Simulation summary

Q: What does r²SCAN+rVV10 give for C₁₁H₁₃N₃O₃ [P2₁]?
A: The electron occupation of the 2p subshell per nitrogen atom is 3.4 and the mean energy of the filled nitrogen 2p states measured from the valence band edge is -3.73 eV.